DFT results

WHfS3Te (No. 156), at 0.5 GPa by r2SCAN+D3(BJ) => V/N 21.5 Å³/atom
Pd4Au3Ag2In3 (No. 164), at 3 GPa by r²SCAN => density of electronic states g(E) within roughly 0.4 eV on either side of the Fermi level 0.315 states/eV per atom
cubic CsSnBr3 (Pm-3m), -0.5% biaxial strain in the (110) plane by PET-OMAD-S (machine-learned potential) => V/N 37.9 Å³/atom
ordered Hf0.5Zr0.5O2 (No. 115) by GGA-PBE => cell parameter a 3.608 Å, c 5.247 Å, density ρ 8.113 g/cm^3, mean nearest-neighbor separation 2.077 Å